With RPBE//rev-vdW-DF2, we obtain for the reaction Cu(acac)2* → Cu(acac)* + acac* on Al-terminated θ-CuAl2(001) precovered with 5.5 C2H5 per nm² (1.83 nm² cell, acac: acetylacetonate) (remark: the surface itself rearranges; the layer rearranges into a higher form than its reference, and a lower one may exist; getting through the layer probably has a higher barrier; it binds differently on the clean surface; the clean surface's value is doubtful) an energy of the transition state less that on the clean surface, both relative to the gas of 5.26 eV.
Calculations on polar orthorhombic (Pca21) ZrO<sub>2</sub> with Y on 6.25% of the cation sites and Ta on 6.25% of the cation sites ((001) film at +2% biaxial strain, one quasi-random Zr28Y2Ta2O64 cell, single domain, axis 1 the long one and 3 along the polarization as counted from fluorite) with r²SCAN (remark: not checked against measurements) yield a piezoelectric constant d33,f of a clamped film (along its normal) of -8.21 pm/V.